{"compound": "hydroxylated α-Al2O3(0001) (15.3 bridging OH/nm²)", "system": "F atom (in F4HMoO; bonded to Mo; accepting an H bond from O; one of 3 alike) of the adsorbed product of the step O-MoF5* + H2O → O-MoF4(OH)* + HF (earlier: MoF6 binds at O-H and loses F as HF), coverage 0.73 per nm²", "method": "HSE06 ΔSCF on r2SCAN+rVV10 geometries", "remark": "not checked against measurements; the product may have lower forms; less sure, as electrons probably drifted into a level that the hole pulls down", "F 1s binding energy shift relative to F bonded to Mo in gas-phase MoF6 [eV]": -3.67}
{"compound": "pristine monoclinic HfO2(-111)", "system": "F atom (bonded to C, and to Hf of the surface) of intact adsorbed CF4, coverage 0.76 per nm²", "method": "PBEsol ΔSCF on r2SCAN+rVV10 geometries", "remark": "not checked against measurements", "F 1s binding energy shift relative to F bonded to C in gas-phase CF4 [eV]": -0.63}
{"compound": "β-Si3N4(0001) slab terminated by 6.0 NH2 and 6.0 NH per square nanometer of surface", "system": "F atom (in C2F3O2, which has no bond to the surface; bonded to C; one of 3 alike) of reacted CF3COOH (split into C2F3O2 (with no bond to the surface) and H (on N)), coverage 0.67 per nm²", "method": "HSE06 ΔSCF on r2SCAN+rVV10 geometries", "remark": "not checked against measurements; other products may be lower", "F 1s binding energy shift relative to F bonded to C in gas-phase CF3COOH [eV]": -2.54}
{"compound": "c-elemental silicon", "system": "(Sb_Si–F_i) defect complex, charge 0, atom: F with 1 Si at 1.76 Å, part of the defect", "method": "HSE06 ΔSCF on r2SCAN geometries", "remark": "such values missed their lab check, which had only other elements; one k-point can split like atoms by about 0.3 eV", "F 1s core-level shift with respect to the fluorine interstitial in the +1 charge state [eV]": -3.60}
{"compound": "low-cristobalite SiO2 (101) facet carrying trimethylsilyloxy groups at 2.4/nm² and OH at 2.4/nm²", "system": "F atom (bonded to C of the surface) of reacted ClF3 (split into CH3Cl (with CH3 from the slab, with no bond to the surface), CH3F (with CH3 from the slab, with no bond to the surface) and 2 × F (on Si)), coverage 0.61 per nm²", "method": "r2SCAN ΔSCF on r2SCAN+rVV10 geometries", "remark": "not checked against measurements; one of several forms of this termination; other products may be lower", "F 1s XPS chemical shift from gas-phase ClF3 (reference averaged over its chemically distinct F atoms bonded to Cl) [eV]": -1.57, "initial-state part of the F 1s shift (relative to F bonded to Cl in gaseous ClF3, the mean over its unlike such atoms) [eV]": -2.03, "final-state (screening) part of the F 1s shift (relative to F bonded to Cl in gaseous ClF3, the mean over its unlike such atoms) [eV]": 0.46}
{"compound": "Mo(110)-(2×1) with 0.5 ML of O in threefold hollow sites", "system": "F atom (in F3Si; bonded to Si; one of 3 alike) of reacted SiF4 (split into F3Si (on O) and F (on Mo)), coverage 0.89 per nm²", "method": "RPBE ΔSCF on r2SCAN+rVV10 geometries", "remark": "not checked against measurements; other products may be lower", "F 1s XPS chemical shift referenced to F bonded to Si in the free SiF4 molecule after addition of the adsorbate-free surface's work function [eV]": -2.27}
{"compound": "bare monoclinic ZrO2(-111)", "system": "F atom (in C4F4; bonded to C; F-C 1.35 Å; one of 2 alike) of reacted hexafluorobutadiene (split into C4F4 (on O and Zr) and 2 × F (on Zr)), coverage 0.75 per nm²", "method": "PBEsol ΔSCF on r2SCAN+rVV10 geometries", "remark": "not checked against measurements; other products may be lower", "F 1s XPS peak shift on the binding-energy scale (zero at F bonded to C in gas-phase C4F6, with its heavy neighbor 1.35 Å away) [eV]": -1.61}
{"compound": "bare NiAl (110) substrate", "system": "F atom (bonded to 2 Al of the surface) of reacted CF2 (split into CF (on Al and Ni) and F (on Al)), coverage 1.08 per nm²", "method": "r2SCAN ΔSCF on r2SCAN+rVV10 geometries", "remark": "not checked against measurements; other products may be lower", "F 1s XPS chemical shift referenced to F bonded to C in the free CF2 molecule after addition of the adsorbate-free surface's work function [eV]": -5.84, "F 1s XPS shift due to initial-state effects, relative to C-bound F in CF2 vapor, after adding the work function of the surface without adsorbate [eV]": -1.86, "final-state term of ΔBE(F 1s) vs. F bonded to C in gas-phase CF2, after adding the work function Φ of the adsorbate-free surface [eV]": -3.98}
{"compound": "(2×2)-O_fcc/Ir(111) at θ_O = 0.25", "system": "F atom (bonded to Ir of the surface) of adsorbed atomic F, coverage 0.98 per nm²", "method": "r2SCAN ΔSCF on r2SCAN+rVV10 geometries", "remark": "not checked against measurements", "F 1s XPS chemical shift referenced to F bonded to H in the free HF molecule after addition of the adsorbate-free surface's work function [eV]": -6.80, "F 1s XPS shift due to initial-state effects, relative to H-bound F in HF vapor, after adding the work function of the surface without adsorbate [eV]": -0.90, "final-state term of ΔBE(F 1s) vs. F bonded to H in gas-phase HF, after adding the work function Φ of the adsorbate-free surface [eV]": -5.90}